1. OH-terminated amorphous SiO<sub>2</sub> (4.1 OH nm⁻²), reaction O-H* + SiH(NMe2)3 → O-SiH(NMe2)2* + HNMe2 (SiH(NMe2)3 = tris(dimethylamino)silane), in-plane cell area 1.45 nm², pressure of the gas 10 Pa: transition-state theory on HSE06-D3(BJ)//r2SCAN+rVV10 (remark: r2SCAN+rVV10 missed its lab check on sticking probabilities; one patch of a glass that a learned potential made; the slab has a lower form) Arrhenius activation energy of the reaction from the adsorbed state at 250 °C 0.78 eV, log10 of the forward rate constant from the adsorbed state (s⁻¹) at 250 °C 4.8, log10 of the back-reaction rate constant in s⁻¹ at 250 °C 2.8, log10 of the reactive uptake coefficient at 250 °C -3.1
2. amorphous Si3N4 with 4.3 NH2 and 4.3 NH per nm², reaction N-H* + Hf(NMe2)4 → N-Hf(NMe2)3* + HNMe2 (Hf(NMe2)4 = tetrakis(dimethylamido)hafnium) at a full inhibitor layer of methanesulfonic acid (bound by MeSO3H + NH2* → CH3SO3* + NH3; 3.4 per nm²), less one molecule per cell,, 1.16 nm² cell, gas at 10 Pa: transition-state theory on r2SCAN+rVV10 (remark: not checked against measurements; its edge-sharing tetrahedra may be unusually reactive; one patch of a glass that a learned potential made; the slab has a lower form; with estimated vibrations) Arrhenius activation energy of the reaction from the adsorbed state at 250 °C 1.26 eV, log10 of the forward prefactor in s⁻¹ at 250 °C, with the adsorbed state as the initial state 13.1, log10 of the forward rate constant from the adsorbed state (s⁻¹) at 250 °C 1.0, log10 of the back-reaction rate constant in s⁻¹ at 250 °C 9.3, log10 of the reactive uptake coefficient at 250 °C -14.8